DFT results

Crystal, Space group, Method, Result
HfTa2B6, "P6/mmm, no. 191", r2SCAN, modulus of elasticity in shear 225 GPa; Young's modulus (Y) 538 GPa
CsBaBr3, "R3c, no. 161", HSE06, theoretical bandgap 5.64 eV